At the r2SCAN+rVV10 level, hexagonal SrPd5(0001) on cubic Sc3InN(111) shows an ideal work of separation (W_sep) of 4.44 J/m², a minimum atom–atom distance between film and substrate of 2.65 Å and a work function of the film minus that of the substrate of 1.05 eV.
At the r2SCAN+rVV10 with HSE06 band edges level, Fm-3m Al(100) on Cmcm CaSO4(010) (remark: this method failed a lab check: a barrier's change between two metals on one substrate) shows a barrier height ΦBn of 3.43 eV and a barrier height ΦBp of 4.78 eV.